{"formula": "SrAgF4", "sg": "I4/mcm", "xc": "PET-MAD-S 1.6 (machine-learned potential)", "cell volume per atom [Å3/atom]": 15.4}
{"formula": "LuInV2O8", "sg": "I-4m2", "xc": "PET-MAD-S 1.6 (machine-learned potential)", "remark": "doubtful: the cell is unstable against strain in DFT", "bulk elastic modulus [GPa]": 152}
{"formula": "Y2RuAgC", "sg": "P4/mmm", "xc": "HSE06", "cell volume per atom [Å3/atom]": 19.2}
{"formula": "InIr₂Sr₂Si", "sg": "P4mm, No. 99", "xc": "vdW-DF2", "cell volume per atom [Å3/atom]": 26.1}
{"formula": "AuKCsSb", "sg": "P2₁/m, No. 11", "case": "2 GPa", "xc": "r2SCAN", "softest optical mode frequency at q = 0 (negative if unstable) [cm-1]": 39.65}
{"formula": "Ga₂Ag₃Ca", "sg": "Cmmm, No. 65", "case": "(001) plane strained biaxially by -2%", "xc": "optB88-vdW", "mean density of states in a window of roughly ±0.2 eV centred on E_F [states/eV per atom]": 0.334}
{"formula": "AlTlPAs", "sg": "P3m1, No. 156", "xc": "PBEsol", "remark": "without LO-TO splitting", "top zone-centre optical mode [cm-1]": 415}
{"formula": "Pb₂CdMgP₄", "sg": "I4̄, No. 82", "xc": "PET-OMat-S+D3(BJ) (machine-learned potential)", "cell volume per atom [Å3/atom]": 26.4}